Simulation summary

Compound	Case	Functional	Remark	Result
the gas-phase dissociation AlH3(AsH3)⁺ → AlH2(AsH3)⁺ + H	-	ωB97M-V//ωB97X-D3(BJ)	not checked against measurements	energy change on dissociation at 0 K 0.35 eV
cation-terminated In<sub>0.5</sub>Ga<sub>0.5</sub>As(001)/Al<sub>2</sub>O<sub>3</sub> heterostructure	Al atom (bonded to 6 O at 1.84 to 2.25 Å; 3.1 Å into the amorphous Al2O3 from the interface) in a stack	r2SCAN ΔSCF on HSE06 geometries	atoms' shifts narrowly missed their lab check; one small model of the interface; the alloy is an ordered stand-in; the frozen core made Al's shifts 12% off in test molecules	Al 2p binding energy shift relative to the average inside the amorphous Al<sub>2</sub>O<sub>3</sub> -0.02 eV